[DFT (PBEsol)] Cu3Ir (space group Pm-3m): B_0 = 217 GPa
[MACE-MPA-0 (machine-learned potential)] SnTiNiCoO6 (space group R3): B_0 = 175 GPa
[SevenNet-0 (machine-learned potential)] Zn3Cd3S4Se2 (space group P3m1): B_0 = 56 GPa
[PET-OMAD-S (machine-learned potential)] MoWO4 (space group Cmmm): B_0 = 277 GPa
[PET-OMat-S (machine-learned potential)] TiWNi4 (space group C2/m): B_0 = 204 GPa
[DFT (PBE)] TiZr3O8 (space group C222): B_0 = 174 GPa
[PBE+D3(BJ)] Pt2HfSe6 (space group C2/m): B_0 = 41 GPa
[MACE-MPA-0 (machine-learned potential)] Sn4Co8V3Ti (space group Pm-3m): B_0 = 178 GPa
[PET-MAD-S 1.6 (machine-learned potential)] Cu2ScY (space group P4/mmm): B_0 = 76 GPa
[PET-OMat-S (machine-learned potential)] Cd5S3SeTe (space group R3m): B_0 = 46 GPa
[MACE-MPA-0 (machine-learned potential)] CdZnMg6O8 (space group Cm): B_0 = 111 GPa
[PET-OMat-S (machine-learned potential)] zinc-blende SnSi: B_0 = 52 GPa